Calculated properties

With transition-state theory on PBE0-D3(BJ), we obtain for the gas-phase reaction TaF4(NEtMe) → TaHF4 + MeN=CHMe (remark: not checked against measurements; the saddle lies below the separated products) a decadic logarithm of k∞ in s⁻¹ at a temperature of 200 °C of -6.3, a decadic logarithm of k∞ in s⁻¹ at a temperature of 300 °C of -2.9 and a decadic logarithm of k∞ in s⁻¹ at a temperature of 400 °C of -0.5.
With PBEsol (partly with r2SCAN force constants) + T-matrix and Boltzmann transport, we obtain for V_As in zinc-blende aluminum arsenide (F-43m) (charge +1, no free-carrier scattering, 1e20 defects/cm³, 300 K, relaxation-time approximation) (remark: the same calculation in r2SCAN missed its lab check on dopants that give free carriers; the defect's scattering is probably a little low; a lower structure may have been missed; this charge state may not be the stable one; rough, as an atom is too loosely held to be harmonic) a frequency up to which the spectral thermal conductivity integrates to 50% of κ_lat of 2.2 THz and a phonon MFP Λ at κ_cum/κL = 50% of 30 nm.